Calculated properties

hexagonal HfB₂, crystal structure from r2SCAN by HSE06 -> (ρ₀λ)_a, constant mean free path 20.8 ×10⁻¹⁶ Ω m², resistivity–mean free path product for transport along c, constant-λ approximation 22.6 ×10⁻¹⁶ Ω m², ρ·λ (constant-MFP model, with ρ taken as 3/Tr σ) 21.4 ×10⁻¹⁶ Ω m²
bare TiN(100), reaction [C4H9O3P]H* + MoO2Cl2 → [C4H9O3P]MoO2Cl* + HCl at a full inhibitor layer of butylphosphonic acid (bound by BuPO3H2 → PC4H10O3* + ½ H2; 5.6 per nm²), less one molecule per cell,, 1.78 nm² cell by r²SCAN+rVV10 -> transition-state Bader charge of the reacting O atom -1.44 e, transition-state Bader charge of the reacting H atom 0.43 e, transition-state Bader charge of the reacting Mo atom 2.28 e, transition-state Bader charge of the reacting Cl atom -0.45 e
amorphous indium zinc oxide with an atomic In:Zn ratio of 1:5, In atom (bonded to 5 O; 3.64 Å from the defect) at an O vacancy holding one H (charge +1; as H on metal; the missing O was bonded to 4 Zn; nearest metals Zn at 1.9 Å, Zn at 2.0 Å, Zn at 2.0 Å, Zn at 2.8 Å and Zn at 3.1 Å) by HSE06 on r²SCAN geometries (remark: such values missed their lab check, which had only other elements; a learned potential made the glass) -> C_Q(¹¹⁵In) -199 MHz
wurtzite AlN, hydrogen–vacancy defect pair (Hᵢ–V(N)), charge -2, atom: Al with 1 H at 1.63 Å and 3 N at 1.97 to 2.02 Å, 1.6 Å from the defect by HSE06 ΔSCF on r²SCAN geometries (remark: such values missed their lab check, which had only other elements) -> E_B(Al 2p) − E_B(Al 2p, perfect crystal) -1.41 eV
the gas-phase dissociative ionization e⁻ + Sb(OMe)3 → Sb(OMe)2 + OCH3⁺ (rearranged) + 2 e⁻ by PBE0-D3(BJ)//ωB97X-D3(BJ) (remark: not checked against measurements) -> thermochemical threshold at 0 K 10.41 eV
low-density a-InGaZnO₄ (ρ = 5.53 g/cm³), In atom (bonded to 6 O; to 5 O without the defect; 2.61 Å from the defect) at interstitial H (charge -1; as a hydroxyl; nearest metals Zn at 2.3 Å, In at 2.5 Å, In at 2.6 Å, In at 3.0 Å and Ga at 3.5 Å) by r2SCAN (remark: not checked against measurements; a learned potential made the glass; metals trap two of the electrons, and in HSE06 such forms are almost never as stable as charge +1; includes a lasting rearrangement of the glass; without the cell's charged background, about 0.2 eV higher per unit of positive charge; with the core hole its sign may differ) -> In 1s binding energy shift in the initial-state approximation, relative to the In mean in the pristine film -0.78 eV, change in the atom's initial-state In 1s binding energy on introducing the defect -0.54 eV
0.25 ML O(hcp)/Ru(0001)-(2×2), O atom (bonded to C, and to Ru of the surface) of intact adsorbed acetic acid, surface concentration Γ = 0.99 nm⁻² by PBEsol ΔSCF on r²SCAN+rVV10 geometries -> E_B(O 1s) (E_F = 0, calibrated to one experimental line) 532.14 eV
inverse perovskite La₃InN, crystal structure from r2SCAN by LAK (remark: without dispersion, so weakly bound layers or chains may lie too far apart) -> G/A (ballistic) across (001) 0.274 ×10¹⁵ S/m², G/A (ballistic) across (110) 0.290 ×10¹⁵ S/m², G/A (ballistic) across (111) 0.300 ×10¹⁵ S/m²
a-SiO₂ with a surface OH coverage of 4.1 per nm², reaction O-H* + Ru(EtCp)2 → O-Ru(EtCp)* + EtCpH (Ru(EtCp)2 = bis(ethylcyclopentadienyl)ruthenium) at a full inhibitor layer of dichlorodimethylsilane (bound by SiMe2Cl2 + H* → SiC2H6Cl* + HCl; 2.8 per nm²), less one molecule per cell,, cell footprint 1.45 nm², gas pressure set to 10 Pa by transition-state theory on optB88-vdW//r²SCAN+rVV10 (remark: not checked against measurements; one patch of a glass that a learned potential made; the slab has a lower form; with estimated vibrations) -> log10(net TOF / s⁻¹) at 150 °C, without competing reactions -19.5, log10(net TOF / s⁻¹) at 250 °C, without competing reactions -16.4, log10(net TOF / s⁻¹) at 350 °C, without competing reactions -14.3
a vacancy of O at the 180° domain wall on (100) in polar orthorhombic (Pca21) Hf0.5Zr0.5O2, with the tetragonal pattern kept and the polar layers in register, cations ordered in planes that alternate along c, charge 0, defect at (0.25, 0.25, 0.25) of the non-polar parent's cell, 4-fold O site, one defect per 51 Å² of wall by PBEsol on r²SCAN+rVV10 geometries (remark: not checked against measurements) -> defect energy offset between the two domains, magnitude 0.042 eV
reaction CoCl* + H* → Co* + HCl* on Si-terminated CoSi2(111) precovered with 8.1 Cl per nm², periodic surface cell of 1.12 square nanometres by r²SCAN+rVV10//rev-vdW-DF2 (remark: the same calculation in rev-vdW-DF2 missed its lab check on clean surfaces' barriers; the layer rearranges into a higher form than its reference, and a lower one may exist; the surface itself rearranges; only an estimate, as no saddle converged) -> E_TS − E_IS, with the reactants adsorbed separately as the initial state 1.69 eV
an O vacancy with added N near the interface of amorphous Al2O3 on amorphous InGa3Zn2O8, 0.8 Å into the amorphous InGa3Zn2O8 from interface 2 by r2SCAN (remark: one site in one model; shallow levels aren't counted; includes a wider rearrangement of the stack) -> energetically favored charge state with the Fermi level at the top of the valence band of amorphous InGa₃Zn₂O₈ 4 e, stable defect charge for the Fermi level at the bottom of the conduction band of amorphous InGa₃Zn₂O₈ -1 e
the gas-phase insertion WOF4 + SiCl2 → WO(SiCl2F)F3 by r²SCAN-D4//ωB97X-D3(BJ) (remark: the same calculation in ωB97M-V missed its lab check on transition metals' reaction enthalpies) -> enthalpy change from reactants to products at 298 K -150.8 kJ mol⁻¹
reaction cyclo[C(CH3)CH2CH2CHCH]* → MeCpH* + H* on Rh(111), MeCpH: 1-methylcyclopentadiene by harmonic transition-state theory on RPBE//rev-vdW-DF2 (remark: the saddle is mainly another motion than the bond's breaking) -> log10 k_fwd (s⁻¹) at 200 °C 8.6, log10 k_fwd (s⁻¹) at 300 °C 9.3, log10 k_fwd (s⁻¹) at 400 °C 9.8, log10 k_b (s⁻¹ per site, unit coverages) at 300 °C 6.0
polar Pca2₁ phase of HfO₂ with 12.5 cat.% Te, cell and ions relaxed to zero stress, single Hf₂₈Te₄O₆₄ SQS cell by r²SCAN+rVV10 -> crystal density 10.033 g/cm^3, effective polar phonon frequency 283 cm-1
Si(100) 2×1 with both atoms of every dimer bearing one F, etch step (*Si)2GeF2 + HF(g) → (*Si)GeF3 + *SiH (HF breaking the Ge-Si back bond; once the site has reacted with 1 F2; Ge in place of the reacting Si atom), in-plane supercell area: 1.18 nm2 by r²SCAN+rVV10 -> zero-point energy contribution to the activation energy from the adsorbed state -0.13 eV, zero-point contribution to the energy of the transition state above the separated reactants -0.07 eV, ZPE correction to E_ads before reaction 0.06 eV, change in zero-point energy from the separated reactants to the product 0.02 eV